Calculated properties

RPBE-D3//r2SCAN+rVV10 gives NO adsorbed on H-terminated Si(100)-(2×1) with one H per dimer atom (coverage 0.85 per nm², reacted: its N on 2 Si, inserted into a surface bond, and in the surface 1 Si-Si bond opened) (remark: not checked against measurements; other products may be lower) an adsorption energy with surface reaction, referenced to the gas-phase molecule (exothermic negative) of -1.07 eV.
rev-vdW-DF2 gives an ordered monolayer of the thiol C12H26S (R-SH → RS* + ½ H2, R = dodecyl) on bare Ta(110) (4.35 molecules per nm², 1 per cell) (remark: not checked against measurements) a monolayer formation energy per molecule from the uncoated substrate and the vapor (negative values favorable) of -3.68 eV, an area-normalized reaction energy with respect to the uncoated substrate and the vapor (negative values favorable) of -16.0 eV/nm² and a Φ_bare of 4.98 eV.
transition-state theory on PBE0-D3(BJ) gives the gas-phase reaction Ta(OEt)5 + NH3 → Ta(NH2)(OEt)4 + EtOH (remark: not checked against measurements; the saddle lies below the separated products; the barrier from the reactants' complex may be much higher) a log10(k_obs/s⁻¹) under pseudo-first-order conditions, 100 Pa co-reactant, 200 °C of 0.5, a log10(k_obs/s⁻¹) under pseudo-first-order conditions, 100 Pa co-reactant, 300 °C of 0.8 and a log10(k_obs/s⁻¹) under pseudo-first-order conditions, 100 Pa co-reactant, 400 °C of 1.0.
HSE06-D3(BJ)//r2SCAN+rVV10 predicts that the reaction O-H* + Zr(NMe2)4 → O-Zr(NMe2)3* + HNMe2 (Zr(NMe2)4 = tetrakis(dimethylamido)zirconium) at a full inhibitor layer of bis(dimethylamino)dimethylsilane (bound by SiMe2(NMe2)2 + H* → SiC4H12N* + C2H7N; 2.1 per nm²), less one molecule per cell, on amorphous SiO2 with 4.1 OH per nm² (1.45 nm² cell) (remark: not checked against measurements; one patch of a glass that a learned potential made; the reference layer relaxed to a lower form; the slab has a lower form) has a ΔE, separated reactants → adsorbed products of -2.12 eV and an overall reaction energy, separated reactants to separated products of -1.51 eV.
DFT (r2SCAN) predicts that a Zr atom (bonded to 6 O at 1.91 to 2.21 Å; 3.2 Å into the amorphous ZrO2 from the electrode's outer plane) in a stack of TiN(001)/a-ZrO2/TiN(001) MIM structure with 5.2 added oxygen atoms per nm² (remark: one small model of the interface) has a ground-state QTAIM charge of Zr of 2.65 e and an electron gain Δn at the core-hole site (bands within ~1 eV of EF) of 0.35.
ωB97X-D3(BJ) predicts that gaseous InF2Br⁻ (doublet, anion of: bromodifluoroindium) has a harmonic vibrational wavenumber (mode 1 of 6, in increasing order) of 88 cm^-1, a harmonic vibrational wavenumber (mode 2 of 6, in increasing order) of 111 cm^-1, a harmonic vibrational wavenumber (mode 3 of 6, in increasing order) of 146 cm^-1, a harmonic vibrational wavenumber (mode 4 of 6, in increasing order) of 209 cm^-1, a harmonic vibrational wavenumber (mode 5 of 6, in increasing order) of 487 cm^-1 and a harmonic vibrational wavenumber (mode 6 of 6, in increasing order) of 493 cm^-1.
PBE0-D3(BJ)/SMD//B3LYP-D4 gives the aqueous oxidation of the Si-H bond of Si(GeH3)3-H (a cluster model of SiGe) by HO2⁻ (3 further explicit waters, etchant at 1 mol/L, multistep oxidation) (remark: this method missed its lab check) a ΔG‡(25 °C, largest rise from reactants or any earlier minimum) of 79.2 kJ/mol and a log10(k_Eyring/s⁻¹) per bond at 25 °C with 1 mol/L etchant of -1.1.
r2SCAN ΔSCF on r2SCAN+rVV10 geometries predicts that a Ru atom (in C5H5Ru; bonded to 5 C, and to 3 O and Hf of the surface) of the adsorbed product of the step O-H* + RuCp2 → O-Ru(C5H5)* + CpH on hydroxylated monoclinic HfO2(-111), with 2.3 terminal OH and 2.3 bridging OH per nm² (coverage 0.76 per nm²) (remark: not checked against measurements; the product may have lower forms; less sure for a transition metal in a compound) has a core-level Ru 3d5/2 binding-energy shift (relative to Ru bonded to 10 C in gaseous RuCp2) of 0.18 eV, an initial-state part of the Ru 3d5/2 shift (relative to Ru bonded to 10 C in gaseous RuCp2) of 1.23 eV and a final-state (screening) part of the Ru 3d5/2 shift (relative to Ru bonded to 10 C in gaseous RuCp2) of -1.05 eV.
r2SCAN+rVV10//rev-vdW-DF2 gives Al(iPr-amd)(C2H5)2 adsorbed on Al-terminated θ-CuAl2(001) (iPr-amd: N,N'-diisopropylacetamidinate) (remark: the same calculation in rev-vdW-DF2 missed its lab check) an adsorption energy E_ads (negative = bound) of -1.14 eV and a ΔEf [Al(s), CH4(g), NH3(g), H2(g) reference] of 8.26 eV.
ωB97M-V//ωB97X-D3(BJ) predicts that the gas-phase dissociative ionization e⁻ + SbH2(OMe) → SbH(OMe)⁺ + H + 2 e⁻ (remark: not checked against measurements) has a 0 K thermochemical threshold energy of 10.44 eV.
r2SCAN+rVV10 gives the etch step *Ti + *OH + HBr(g) → *Ti-Br + H2O(g) (HBr turning OH into H2O; once the site has reacted with 1 HBr) on bare anatase TiO2(101) (1.16 nm² cell) (remark: charges from the smooth valence density) a net atomic charge of the reacting O in the TS from Bader analysis of -1.28 e, a net atomic charge of the reacting Br in the TS from Bader analysis of -0.36 e and a net atomic charge of the reacting H in the TS from Bader analysis of 0.36 e.
transition-state theory on PBEsol with r2SCAN+rVV10's prefactor predicts that Co_1 on clean GaN(10-10) (remark: the same calculation in r2SCAN+rVV10 missed its lab check on barriers; assumes that the spin changes freely along the path; functionals disagree on its spin) has a jump rate per path in the next-easiest direction after the easiest at 25 °C of 3.1e-15 s⁻¹, a jump rate per path in the next-easiest direction after the easiest at 100 °C of 9.1e-10 s⁻¹, a jump rate per path in the next-easiest direction after the easiest at 250 °C of 0.0016 s⁻¹ and a jump rate per path in the next-easiest direction after the easiest at 400 °C of 4.4 s⁻¹.
transition-state theory on r2SCAN+rVV10 gives the reaction O-H* + PH2(tBu) → O-PH(tBu)* + H2 (PH2(tBu) = (tert-butyl)phosphine) on OH-terminated amorphous Al2O3 (7.2 OH nm⁻²) (1.11 nm² cell, gas at 10 Pa) (remark: this method missed its lab check on sticking probabilities; a lower path may exist; one patch of a glass that a learned potential made; the slab has a lower form; with estimated vibrations) an Arrhenius activation energy referenced to the adsorbed state at 250 °C of 2.38 eV, a log10(A / s⁻¹) for the reaction from the adsorbed state at 250 °C of 11.6, a base-10 logarithm of the unimolecular rate constant from the adsorbed state in s⁻¹ at 250 °C of -11.3, a log10 of the back-reaction rate constant in s⁻¹ at 250 °C of -7.0 and a log10 of the reactive sticking probability at 250 °C of -20.6.
r2SCAN+rVV10//rev-vdW-DF2 gives CCCHCO adsorbed on Si-terminated CoSi2(111) (remark: the same calculation in rev-vdW-DF2 missed its lab check) a formation energy relative to CH4(g), H2O(g) and H2(g) of 7.19 eV.
HSE06 ΔSCF on r2SCAN geometries predicts that the O atom (of those within 4 Å) whose 1s level changes most at an O vacancy (charge +2) in amorphous In-Zn oxide (In:Zn = 2:1) (remark: not checked against measurements; a learned potential made the glass; some sites include a lasting rearrangement of the glass) has a 1-sigma scatter of the oxygen 1s core-electron binding energy shift (ΔCEBE) across 8 sites of 0.38 eV.
rev-vdW-DF2 with HSE06 band edges predicts that Rh on Si's site in α-Si3N4 (space group P31c) (on the 6c site with 4 N neighbours at a mean 1.74 Å, with the pure elements as reservoirs) (remark: not checked against measurements) has a defect formation enthalpy with the Fermi energy at midgap of 6.70 eV and a lowest-formation-energy charge state at midgap of -1 e.
DFT-PBEsol predicts that N diffusing along the (10-11)[1-210] STGB of hcp Ru (remark: the same calculation in r2SCAN missed its lab check) has an Em of interstitial N along [1-210] of 0.96 eV and an Em of interstitial N along [10-1-2] of 1.76 eV.
B2GP-PLYP-D3(BJ)//ωB97X-D3(BJ) predicts that the gas-phase EI fragmentation pathway SnF2Cl2 + e⁻ → SnFCl2 + F⁺ + 2e⁻ (remark: not checked against measurements) has a 0 K thermochemical threshold energy of 21.91 eV.
HISS predicts that a Si-for-Ga substitution paired with an As vacancy defect in cubic gallium(III) arsenide (net spin 0 μB at charge 0 and 1 μB at charge -1) (remark: the same atoms are lower as another defect; such values missed their lab check) has a full width at half maximum of the emission band at 0 K for hole capture at charge -1 of 0.14 eV.
rev-vdW-DF2 gives the reaction of adsorbed NH3 with adsorbed O to form adsorbed NH2 and adsorbed OH on the Al-terminated (110) facet of Al3Ti (remark: not checked against measurements) a ΔrE for separately adsorbed species of 0.34 eV.
scalar-relativistic LDA predicts that a free pair of neutral rubidium and silver atoms (lowest electronic state found, head-on collision, by centre-of-mass energy) (remark: not checked against measurements) has a classical turning point at 1000 eV of 0.670 angstrom and a classical turning point at 3000 eV of 0.4736 angstrom.
r2SCAN+rVV10 predicts that a parallel bilayer of MoS2 with its upper layer shifted 1/6 of the cell's long diagonal from AbA AbA stacking (at +4% biaxial strain, sites lettered from the bottom, anions in capitals, AbA BcB is at 1/3) (remark: not checked against measurements) has a total energy minus that of the AbA BcB stacking sequence of 50.59 meV per unit cell, an interlayer gap Δz between the interfacial atomic planes of 3.437 angstrom and a potential step ΔV (upper minus lower vacuum) of -10.3 mV.
scalar-relativistic r2SCAN gives an isolated pair of neutral In and Sn atoms (lowest electronic state found) a highest occupied orbital eigenvalue εH at 0.35 Å of -4.84 eV, a highest occupied orbital eigenvalue εH at 0.4 Å of -5.13 eV, a highest occupied orbital eigenvalue εH at 0.45 Å of -5.41 eV, a highest occupied orbital eigenvalue εH at 0.5 Å of -5.63 eV, a highest occupied orbital eigenvalue εH at 0.6 Å of -3.22 eV and a highest occupied orbital eigenvalue εH at 0.7 Å of -2.35 eV.
B3LYP-D4/C-PCM gives the first intermediate in the aqueous cleavage of the Si-O bond of SiF3-OSi(CH3)3 (a cluster model of a silylated oxide or low-k film) by H3PO4 (3 further explicit waters, etchant at 1 mol/L, associative path; at this point: adduct) a Si–O distance to the leaving group of 1.636 angstrom.
r2SCAN on HSE06 geometries gives a P-for-Si substitution paired with a C vacancy defect in 4H-carborundum (space group P63mc) (4H polytype, charge +2, spin 1/2, on the quasi-cubic site of C and the quasi-cubic site of Si, about C3v symmetry, nucleus: Si with 4 C at 1.88 to 1.89 Å, 4.43 Å from the atom with the most spin, mean of 3 alike) (remark: the isotropic part lacks core polarization) a ²⁹Si isotropic hyperfine coupling constant of -6.46 MHz and a b(²⁹Si) (A∥ = a + 2b) of -0.32 MHz.
detailed balance with unit sticking on r2SCAN+rVV10//rev-vdW-DF2 predicts that TaBr3 adsorbed on the N-terminated (10-11) surface of ε-TaN (remark: the same calculation in rev-vdW-DF2 missed its lab check on binding energies) has a log10 of the thermal desorption rate constant k_des in s⁻¹ at 200 °C of -45.6, a log10 of the thermal desorption rate constant k_des in s⁻¹ at 300 °C of -34.3 and a log10 of the thermal desorption rate constant k_des in s⁻¹ at 400 °C of -26.4.
DFT-PBEsol predicts that zinc blende Al0.67Sc0.33N with In on 2.08% of the cation sites (stress-free, one quasi-random Al31Sc16InN48 cell) (remark: not checked against measurements) has a relative energy (wurtzite phase = 0) of 95.3 meV per formula unit.
PBE0-D3(BJ)//ωB97X-D3(BJ) predicts that the gas-phase dissociative ionization e⁻ + Rh(Me-amd)(cod) → Rh(Me-amd)⁺ + cod + 2 e⁻ (Me-amd: N,N'-dimethylacetamidinato, cod: 1,5-cyclooctadiene) (remark: not checked against measurements) has a 0 K thermochemical threshold energy of 9.95 eV.
DFT (r2SCAN) predicts that an In atom (bonded to 6 O; 3.56 Å from the defect) at interstitial H (charge -1; as H on metal; nearest metals In at 1.8 Å, Zn at 1.8 Å, In at 3.0 Å, Zn at 3.1 Å and Zn at 3.2 Å) in amorphous multicomponent oxide with In, Ga and Zn cations in a mole ratio of 2:1:2 (remark: such values missed their lab check, which had only other elements; a learned potential made the glass; usually not the lowest form at this charge) has a ¹¹⁵In NQCC (C_Q) of -88 MHz and a ηQ of 0.13.
binary-encounter-Bethe (BEB) theory on Hartree-Fock orbitals with an ωB97M-V threshold predicts that gaseous W(vinyl)F5 (name: pentafluoro(vinyl)tungsten) (remark: not checked against measurements; Hartree-Fock's electronic state may differ from DFT's) has a total electron-impact ionization cross section Q_ion(12 eV) of 0.113 Å², a total electron-impact ionization cross section Q_ion(15 eV) of 0.545 Å², a total electron-impact ionization cross section Q_ion(20 eV) of 1.69 Å², a total electron-impact ionization cross section Q_ion(30 eV) of 5.38 Å², a total electron-impact ionization cross section Q_ion(50 eV) of 9.46 Å² and a total electron-impact ionization cross section Q_ion(70 eV) of 11.1 Å².
r2SCAN+rVV10 predicts that SiMe3(OEt) adsorbed on bare monoclinic WO3(001) (coverage 0.92 per nm², intact) (remark: at best metastable, as a reacted form is lower in r2SCAN+rVV10) has an energy cost of deforming the surface to its adsorbed geometry of 0.04 eV, a distortion energy of the adsorbate, E_dist,ads of 0.04 eV, an E_int between the deformed adsorbate and surface of -0.89 eV and a nonlocal dispersion contribution to the adsorption energy of -0.49 eV.
optB88-vdW//r2SCAN+rVV10 gives H2 adsorbed on a full inhibitor layer of benzaldehyde (bound by benzaldehyde → C7H5O* + ½ H2; 2.0 per nm²) on bare Mo(110) (1.54 nm² cell) (remark: r2SCAN+rVV10 missed its lab check on layers' densities and losses) a molecular adsorption energy, E(surface + molecule) − E(surface) − E(molecule) of -0.16 eV.